Cu2GaGe [#11]
functional: DFT-r2SCAN
density: 7.20 g/cm³
energy above competing phases: 49 meV/atom
states at Fermi level: 0.22 per eV per atom

Lu2Fe3Co4B3 [#191]
functional: DFT-r2SCAN
density: 9.44 g/cm³
energy above competing phases: 96 meV/atom
cohesive energy: 5.34 eV/atom
states at Fermi level: 0.33 per eV per atom

AgMnSbO4F2 [#14]
functional: r²SCAN+U+rVV10
density: 6.29 g/cm³
energy above competing phases: 42 meV/atom

β-PdBi2
functional: DFT-r2SCAN
density: 11.50 g/cm³
energy above competing phases: 63 meV/atom
cohesive energy: 3.04 eV/atom
states at Fermi level: 0.43 per eV per atom
measured: density = 11.87 g/cm³ (β, X-ray density)

Ba2HfNbTe6 [#2]
functional: r²SCAN+rVV10
density: 6.42 g/cm³
energy above competing phases: 39 meV/atom
cohesive energy: 4.56 eV/atom

ZrRuB2 [#62]
functional: DFT-r2SCAN
density: 7.75 g/cm³
energy above competing phases: 20 meV/atom
cohesive energy: 6.88 eV/atom
states at Fermi level: 0.23 per eV per atom

CrHf4N3 [Pbcm]
functional: DFT-r2SCAN
density: 12.17 g/cm³
energy above competing phases: 128 meV/atom
cohesive energy: 6.77 eV/atom
states at Fermi level: 0.41 per eV per atom

HfAs [Fm-3m], no spin
functional: r²SCAN+rVV10
density: 10.80 g/cm³
cohesive energy: 5.95 eV/atom
states at Fermi level: 0.439 per eV per atom

CoPd7Be8 [#221]
functional: DFT-r2SCAN
density: 8.43 g/cm³
energy above competing phases: 7 meV/atom
cohesive energy: 4.52 eV/atom
states at Fermi level: 0.25 per eV per atom

PBr5 [#129]
functional: r²SCAN+rVV10
density: 3.52 g/cm³
energy above competing phases: 16 meV/atom
cohesive energy: 2.16 eV/atom
measured: PBr5 (orthorhombic, Pbcm): density = 3.46 g/cm³ (293 K)

Nb5CuB3 [#156]
functional: DFT-r2SCAN
density: 7.33 g/cm³
energy above competing phases: 279 meV/atom
cohesive energy: 6.39 eV/atom
states at Fermi level: 0.61 per eV per atom

ZrAuTl [#194]
functional: DFT-r2SCAN
density: 12.92 g/cm³
energy above competing phases: 116 meV/atom
cohesive energy: 4.02 eV/atom
states at Fermi level: 0.30 per eV per atom